Computed values

| formula | system | theory | Wiberg bond index of the Ge–O bond to the leaving group | intrinsic atomic orbital partial charge on the central germanium atom [e] | IAO atomic charge on the departing O atom [e] | Wiberg bond order of the Ge–O bond being formed |
|---|---|---|---|---|---|---|
| second activated complex formed as H3PO4 splits the germanium–oxygen bond of Ge(OH)F2-OGe(OH)3 (a cluster mimicking GeO2) in aqueous solution | 3 further explicit waters, etchant at 1 mol/L, associative path; at this point: Ge-O forms | ωB97M-V/SMD//B3LYP-D4 | 0.68 | 1.81 | -0.93 | 0.08 |